First-principles data

1. ruthenium monocarbide [F-43m, No. 216], face: (1 1 0): r2SCAN+rVV10 surface energy of the lowest termination of (110) 2.69 J/m², work function of the lowest termination of (110) 4.69 eV